compound & symmetry & method & shear modulus [GPa] & Young's modulus [GPa] \\
\hline
K2Al2Ti3O10 & C2/m & r2SCAN+rVV10 & 58 & 144 \\
copper thiophosphate (Cu$_{3}$PS$_{4}$) & I$\bar{4}$2m, tetragonal & r2SCAN & 37.5 & 98.5 \\